{"compound": "hafnium zirconium oxide (HfZrO4)", "space_group": "Pc, No. 7", "system": "vacancy–lanthanum complex (V_O–La_Zr), alloy with ordered site occupancies, energetically preferred defect structure taken separately for each charge", "method": "r²SCAN", "remark": "not checked against measurements", "relaxation volume (charge +1, Fermi level at the valence band top) [Å³]": 7.7, "relaxation volume (charge +1, Fermi level at the conduction band bottom) [Å³]": 9.8, "slope of the formation energy with tensile biaxial strain in the (001) plane (charge +1, Fermi level at the valence band top) [meV/%]": -108, "slope of the formation energy with tensile strain under uniaxial stress along [100] (charge +1, Fermi level at the valence band top) [meV/%]": -71}
{"compound": "amorphous In-Ga-Zn oxide (In:Ga:Zn = 3:2:1)", "system": "O atom (bonded to 2 In, 1 Ga and 1 Zn; 2.52 Å from the defect) at an O vacancy (charge 0; the missing O was bonded to 1 In, 2 Ga and 1 Zn; nearest metals Ga at 1.8 Å, In at 1.8 Å, Zn at 2.5 Å, Ga at 2.5 Å and Ga at 3.5 Å)", "method": "LAK on r2SCAN geometries", "remark": "such values missed their lab check; a learned potential made the glass", "quadrupole coupling C_Q of ¹⁷O [MHz]": 1.73}
{"compound": "pristine TiN (100) facet", "system": "surface Ti atom (bonded to 5 N, and to C of the adsorbate; 0.1 Å above the adsorbate-free surface's top heavy atom) beside intact adsorbed HCHO, adsorbate coverage of 0.86 per nm²", "method": "r2SCAN ΔSCF on r2SCAN+rVV10 geometries", "remark": "its lab check passed, but had no case like this; its calibration, in a metal, may not carry over", "core-level Ti 2p3/2 binding energy (from the Fermi level, calibrated to one measured line) [eV]": 455.03}
{"compound": "elementary step cyclo[CH(SiCl3)CHCHCHCH]* → (Cp)* + SiCl3* on Si/Ti-terminated (131) C54-TiSi2 in the a < b < c axis convention", "method": "harmonic transition-state theory on RPBE//rev-vdW-DF2", "log10 of the forward rate constant in s⁻¹ (200 °C)": 10.1, "log10 of the forward rate constant in s⁻¹ (300 °C)": 10.7, "log10 of the forward rate constant in s⁻¹ (400 °C)": 11.1, "log10 of the backward rate constant in s⁻¹ (300 °C, per site at unit coverages)": -7.6, "log10 of the reaction probability per collision from the gas (300 °C)": -6.6}
{"compound": "Sn on Ga's site with added H near the interface of amorphous SiO2 on β-Ga2O3(-201)", "system": "2.6 Å into β-Ga2O3 from interface 1", "method": "HISS", "remark": "one site in one model; includes a wider rearrangement of the stack; the same calculation in HSE06 missed its lab check", "transition level above valence band of β-Ga2O3 (+2/0) [eV]": 4.37}
{"compound": "HfO2(-111) (monoclinic, hydroxylated, 2.3 terminal OH nm⁻² + 2.3 bridging OH nm⁻²)", "system": "Hf atom (in C16H41HfN4; bonded to 4 N, and to O of the surface) of reacted Hf(NEt2)4 (turned into C16H41HfN4 (with H from the slab, on O)), adsorbate coverage of 0.57 per nm²", "method": "r2SCAN ΔSCF on r2SCAN+rVV10 geometries", "remark": "not checked against measurements; other products may be lower; less sure for a transition metal in a compound", "core-level Hf 4f7/2 binding-energy shift (relative to Hf bonded to 4 N in gaseous Hf(NEt2)4) [eV]": 0.05, "initial-state part of the Hf 4f7/2 shift (relative to Hf bonded to 4 N in gaseous Hf(NEt2)4) [eV]": 0.84, "final-state (screening) part of the Hf 4f7/2 shift (relative to Hf bonded to 4 N in gaseous Hf(NEt2)4) [eV]": -0.79}
{"compound": "GaN(0001) with three quarters of the topmost Ga atoms bearing OH and the remaining quarter bearing H2O", "system": "reaction O-H* + Ti(NMe2)4 → O-Ti(NMe2)3* + HNMe2 (first ligand exchange), surface supercell of 1.05 nm²", "method": "r2SCAN+rVV10", "remark": "not checked against measurements; the polar slab has an unscreened field", "adsorption energy before reaction (negative if bound) [eV]": -0.80}
{"compound": "Mn_Al at the RhAl(110)/α-quartz SiO2(0001) coincidence interface with O-terminated SiO2", "system": "1.25 nm² of interface per solute atom, surface cell ratio 10:6, relative rotation 0°, residual SiO2 strain 0.9% / -1.1%", "method": "r²SCAN", "remark": "this method missed its lab check; an idealized interface, with no sites tried inside the SiO2; the partner has distorted; the conductor would break within itself first; the fracture surfaces are metastable; the bare oxygen-rich face may have a lower form", "Rice-Wang change in the work of separation per solute atom (negative if embrittling) (solute on the RhAl fracture surface) [eV]": -0.87, "change in the work of separation per area (solute on the RhAl fracture surface) [J/m²]": -0.11}
{"compound": "titanium aluminum carbide (Ti2AlC)", "space_group": "P6_3/mmc, No. 194", "system": "interstitial gallium", "method": "RPBE on r2SCAN geometries", "remark": "not checked against measurements", "solution energy (against bulk Ga) [eV]": 0.44}
{"compound": "ScPtGa", "space_group": "Pnma", "method": "r²SCAN", "remark": "not checked against measurements", "product ρλ of resistivity and mean free path (constant mean free path, along a) [×10⁻¹⁶ Ω m²]": 9.64, "product ρλ of resistivity and mean free path (constant mean free path, along b) [×10⁻¹⁶ Ω m²]": 13.5, "product ρλ of resistivity and mean free path (constant mean free path, along c) [×10⁻¹⁶ Ω m²]": 22.9, "product ρλ of resistivity and mean free path (constant mean free path, averaged over directions) [×10⁻¹⁶ Ω m²]": 13.5}
{"compound": "B on Si's site with added H near the interface of SiO2 on Si(001)", "system": "0.6 Å into the Si from interface 1", "method": "HSE06", "remark": "one site in one model", "net spin moment (charge state -2) [μB]": 0.00}
{"compound": "CH3CHCHNCH3* dissociating to CH3CCHNCH3* + H* on Al/Cu-terminated θ-CuAl2(101)", "method": "RPBE//rev-vdW-DF2", "activation barrier from the adsorbed reactant [eV]": 1.13}
{"compound": "V_O near the a-La2O3/a-HfO2 interface", "system": "a-HfO2 side, 3.2 Å from interface 2, site with 3 Hf nearest neighbors", "method": "r²SCAN", "remark": "one site in one model; the same calculation in HSE06 missed its lab check", "effective correlation energy U (charge 0) [eV]": 0.54, "effective correlation energy U (charge -1) [eV]": 0.26}
{"compound": "Nb in place of one Pt atom 1.0 Å below the Si-terminated PtSi(011) surface", "system": "axes b < a < c", "method": "rev-vdW-DF2", "remark": "this method missed its lab check on pure metals", "substitution energy (Nb taken from solid Nb, Pt returned to solid Pt) [eV]": 1.18, "segregation energy (from the like site 4.0 Å deep, negative if this site is favored) [eV]": 0.38}
{"compound": "P42/nmc-phase HfO2 whose cation sites are 6.25% Na and whose O sites are 4.69% vacant, the vacancies compensating the dopant", "system": "σ = 0, single SQS configuration, Hf30Na2O61", "method": "r2SCAN+rVV10", "remark": "the tetragonal cell is distorted, and is tetragonal only on average", "mean Bader charge of Na [e]": 0.89, "mean Bader charge of Hf [e]": 2.73, "mean Bader charge of O [e]": -1.37}
{"compound": "initially bare Si0.5Ge0.5(100), with buckled dimers (p(2×2)), after adsorbing 19.6 O per nm²", "system": "1.23 nm² cell", "method": "r2SCAN+rVV10", "remark": "a rebuilt layer, which a real surface needn't reach; from a provisional projection; one random arrangement of the alloy", "mean O-Si ICOHP (added O bonded to 2 Si) [eV]": -8.74, "mean O-Si bond order ICOBI (added O bonded to 2 Si)": 0.75}
{"compound": "interstitial O atom in the vicinity of the a-HfO2/a-InGaZnO4 interface", "system": "d = 6.9 Å from interface 2 (a-InGaZnO4 side), In_1O_1Zn_1 neighbour shell at q = 0, Ga_1Zn_3 at q = -2", "method": "TASK", "remark": "one site in one model; shallow levels aren't counted; includes a wider rearrangement of the stack; the defect moves or rebonds away from this site; its depth differs with its charge", "stable charge with the Fermi level at the VBM of amorphous InGaZnO4 [e]": 0.00, "stable charge with the Fermi level at the CBM of amorphous InGaZnO4 [e]": -2}
{"compound": "rocksalt Al0.75Sc0.25N co-doped with 4.17% Hf on the cation sublattice and 4.17% C on the anion sublattice", "system": "σ = 0, single SQS configuration, Al34Sc12Hf2C2N46", "method": "r²SCAN", "remark": "the same calculation in HSE06 missed its lab check", "theoretical band gap (counting any defect levels) [eV]": 1.70}
{"compound": "the gas-phase dissociative electron attachment e⁻ + S(NHMe)(NEtMe) → S(NHMe)⁻ + NEtMe", "method": "B2GP-PLYP-D3(BJ)//ωB97X-D3(BJ)", "remark": "not checked against measurements", "thermochemical threshold energy at 0 K [eV]": 1.02}
{"compound": "a free-standing (111) film of 5 cation layers cut from polar orthorhombic (Pca21) ZrO2", "system": "polar axis c, with 4 × (O added as a peroxide) on each face per 46 Å² cell", "method": "LDA on r2SCAN+rVV10 geometries", "remark": "not checked against measurements; includes the effect of the field from its faces' net charge", "energy change from the bare film (per O added as a peroxide, taking up O2, negative if favorable) [eV]": 0.028}
{"compound": "Na on Cu's site in amorphous Cu50Zr50", "system": "mean over sites", "method": "PBEsol on r2SCAN geometries", "remark": "not checked against measurements; a learned potential made the glass; some hops differ from the host atom's; only 1 site gave a value; sites were chosen for an easy hop of the host's atom", "binding energy to a neighbouring Cu vacancy (positive if they attract) [eV]": 0.24}
{"compound": "the reaction CN* → C* + N* on Al-terminated D023-ZrAl3(110)", "method": "rev-vdW-DF2", "remark": "not checked against measurements", "reaction energy (each species adsorbed separately) [eV]": -0.53}
{"compound": "amorphous Al2O3 with 7.2 OH per nm²", "system": "N atom (bonded to C and Ta; accepting an H bond from O) of intact adsorbed Ta(NtBu)(NEt2)3, coverage 0.45 per nm²", "method": "PBEsol ΔSCF on r2SCAN+rVV10 geometries", "remark": "its lab check passed, but had no case like this; one small patch, and a learned potential made the glass; the surface is metastable, as it has a lower form; at best metastable, as a reacted form is lower", "core-level N 1s binding energy (from the vacuum level of the adsorbate-free surface, calibrated to one measured line) [eV]": 401.27}
{"compound": "SiF3-SiH2F in an aqueous medium", "system": "reactant, before attack at the bond written as a dash", "method": "ωB97M-V/SMD//B3LYP-D4", "Si-Si Wiberg bond order (bond to the leaving group)": 0.89, "intrinsic atomic orbital charge on the central Si [e]": 1.68, "intrinsic atomic orbital charge on the leaving Si [e]": 0.90, "HOMO energy [eV]": -11.337, "LUMO energy (may be a diffuse state) [eV]": 0.451}